Simulation summary

bare Mo(110), reaction Mo(NMe2)4 → C8H23MoN4* + H* (by C-H scission; Mo(NMe2)4 = tetrakis(dimethylamido)molybdenum) at a full inhibitor layer of acetic acid (bound by AcOH → C2H3O* + O* + ½ H2; 3.9 per nm²), 1.54 nm² cell by optB88-vdW//r2SCAN+rVV10 (remark: not checked against measurements; an unconfirmed saddle; the adsorbed precursor is ionized, so this holds only at about one per cell) → activation barrier (from the adsorbed state) 1.27 eV
clean Si(001)-(2×1) under −3.0% biaxial strain, reaction AsH3(g) → AsH2* + H* (dissociative adsorption) at the two atoms of one dimer (bare Si and bare Si), 2.22 nm² surface cell by rev-vdW-DF2//r2SCAN+rVV10 (remark: r2SCAN+rVV10 missed its lab check on barriers) → activation barrier (from the adsorbed state) 0.61 eV, transition-state energy (relative to the separated reactants) -0.25 eV, reverse barrier 1.97 eV
methylated a-SiO$_2$ representing SiOCH, with surface densities of 2.8 nm⁻² for Si-CH$_3$ and 1.4 nm⁻² for OH, reaction C3H9OSi* + H* → C3H10OSi at a full inhibitor layer of hexamethyldisilazane (bound by SiMe3(NHSiMe3) + H* → SiC3H9* + SiC3H11N; 0.7 per nm²), 1.45 nm² supercell by optB88-vdW//r2SCAN+rVV10 (remark: r2SCAN+rVV10 missed its lab check on layers' densities and losses; from a constrained structure, not a true saddle; one patch of a glass that a learned potential made; the products lie above the transition state; the saddle may be that of another motion; the slab may have a lower form) → activation barrier 5.29 eV
otherwise H-covered Ge(001)-2×1, strained by −3.0% in its plane, reaction Cl* + H* → HCl(g) (recombinative desorption) with one atom from each of two neighbouring top atoms that aren't dimerised (GeH-Cl and GeH-H), 2.41 nm² cell by RPBE//r2SCAN+rVV10 (remark: r2SCAN+rVV10 missed its lab check on barriers; a lower path may exist) → activation barrier 1.62 eV, reverse barrier (from the adsorbed products) 1.49 eV
bare Cu(111) slab, reaction CF3COOH → O2CCF3* + H*, 0.88 nm² supercell by r2SCAN+rVV10 (remark: this method missed its lab check on barriers) → activation barrier (from the adsorbed state) 0.50 eV, transition-state energy (relative to the separated reactants) -0.09 eV
clean Si(001)-2x1, reaction PH3(g) → PH2* + H* (dissociative adsorption) at neighbouring atoms of two dimers in one row (bare Ge and bare Ge), 2.36 nm² surface cell by HSE06-D3(BJ)//r2SCAN+rVV10 (remark: r2SCAN+rVV10 missed its lab check on barriers; a higher saddle may lie on the way; the adsorbed state is at another site; the path was followed in a higher electronic state) → activation barrier (from the adsorbed state) 1.19 eV
bare Ru(0001) slab, reaction Mo(NMe2)4 → Mo(NMe2)3* + NMe2* (Mo(NMe2)4 = tetrakis(dimethylamido)molybdenum), 1.01 nm² supercell by r2SCAN+rVV10 (remark: this method missed its lab check on barriers; a structure isn't fully relaxed; crowded by its periodic images; the path was followed in a higher electronic state) → activation barrier (from the adsorbed state) 0.33 eV, transition-state energy (relative to the separated reactants) -4.07 eV
clean Si(001)-(2×1) under −1.5% biaxial strain, reaction C (adatom) + Si (top layer) → C (top layer) + Si (adatom) (an adatom's exchange into the top layer), 2.29 nm² surface cell by RPBE//r2SCAN+rVV10 (remark: not checked against measurements) → activation barrier 0.93 eV, reverse barrier 1.43 eV
bare Co(0001) slab, reaction SiMe2(NMe2)2 → C6H17N2Si* + H* (by C-H scission; SiMe2(NMe2)2 = bis(dimethylamino)dimethylsilane), 0.84 nm² supercell by RPBE//r2SCAN+rVV10 (remark: r2SCAN+rVV10 missed its lab check on barriers; crowded by its periodic images) → activation barrier (from the adsorbed state) 0.89 eV, transition-state energy (relative to the separated reactants) 1.94 eV
β-Si$_3$N$_4$(0001) with 6.0 OH/nm² and 6.0 NH/nm², reaction Ru(tmm)(CO)3 → Ru(tmm)(CO)2* + CO (Ru(tmm)(CO)3 = tricarbonyl(trimethylenemethane)ruthenium), 1.50 nm² supercell by optB88-vdW//r2SCAN+rVV10 (remark: r2SCAN+rVV10 missed its lab check on barriers; the slab has a lower form) → activation barrier (from the adsorbed state) 1.64 eV, transition-state energy (relative to the separated reactants) 0.94 eV
bare TiN(100), reaction Mo(C6H6)2 → C12H11Mo* + H* (by C-H scission, with the H going to the surface's N), 1.16 nm² cell by rev-vdW-DF2//r2SCAN+rVV10 (remark: r2SCAN+rVV10 missed its lab check on barriers) → activation barrier (from the adsorbed state) 1.15 eV
AlN(000$\bar{1}$):H, reaction Mg(C5H5)2(g) + H* → MgC5H5* + C5H6(g) (exchange with a surface group; the molecule's C atom bonds to the surface group's H atom, and the rest of the molecule stays on the surface) at a surface N atom, fractional H surface coverage 0.75, slab supercell with 1.00 nm² surface area per side by r2SCAN+rVV10 (remark: not checked against measurements; crowded by its periodic images) → activation barrier (from an intermediate) 1.46 eV, transition-state energy (relative to the separated reactants) 0.51 eV, reverse barrier (from an intermediate) 0.60 eV